First-principles data

model 2 of an O vacancy with added 2 H near the a-SiO2/a-InGaZnO4 interface, 5.7 Å deep in a-SiO2, measured from interface 1 by HISS (remark: one site in one model; the passivant doesn't stay bonded at the defect; not checked against measurements) → binding energy (positive if bound) relative to 2 free H atoms (charge +2 before and after) 4.61 eV